First-principles data

formula	symmetry	case	theory	formation energy with Fermi level in mid gap [eV]
Ga2GeO5	Cmcm	point defect Si_Ga, in the growth that favours it most	r²SCAN with HSE06 band edges	-0.04